Computed values

Crystal & Symmetry & Theory & Remark & Highest phonon wavenumber at q = 0 (without LO–TO splitting) [cm-1] \\
\hline
monoclinic ordered HgSe0.2Te0.8 & No. 8 & MACE-MPA-0 (machine-learned potential) & without LO-TO splitting & 140 \\
monoclinic FeTeS & No. 14 & GGA-PBE & without LO-TO splitting & 336 \\
orthorhombic WMo2Si6 & No. 21 & PET-MAD-S 1.6 (machine-learned potential) & without LO-TO splitting & 417 \\
CoAg & P-6m2 & GGA-PBEsol & without LO-TO splitting & 229 \\
orthorhombic IrCoNiCu & No. 25 & PET-OMat-S (machine-learned potential) & without LO-TO splitting & 252 \\
BiInSe3 & C2/m & PET-OMat-S+D3(BJ) (machine-learned potential) & without LO-TO splitting & 192 \\
trigonal ordered Ga0.75Al0.25As0.5Sb0.5 & No. 156 & SevenNet-0+D3(BJ) (machine-learned potential) & without LO-TO splitting & 291 \\
orthorhombic SbVSe4 & No. 74 & SevenNet-l3i5 (machine-learned potential) & without LO-TO splitting & 229 \\
orthorhombic Ta2VC3 & No. 71 & MACE-MPA-0 (machine-learned potential) & without LO-TO splitting & 664 \\
Ga3PAsSb & P3m1 & GGA-PBE & without LO-TO splitting & 335 \\
cubic DyLaCdZn & No. 216 & SevenNet-l3i5 (machine-learned potential) & without LO-TO splitting & 104 \\
orthorhombic ordered Ta0.5Nb0.5As0.5P0.5 & No. 44 & SevenNet-0 (machine-learned potential) & without LO-TO splitting & 315 \\
monoclinic Fe4Ni & No. 12 & PET-OMat-S (machine-learned potential) & without LO-TO splitting & 292 \\
monoclinic In6Se5S & No. 8 & PET-OMat-S+D3(BJ) (machine-learned potential) & without LO-TO splitting & 263 \\
orthorhombic ordered Sn0.5Si0.5O2 & No. 20 & SevenNet-l3i5 (machine-learned potential) & without LO-TO splitting & 997 \\
BaCuRuAs2 & I-4m2 & MACE-MPA-0 (machine-learned potential) & without LO-TO splitting & 189 \\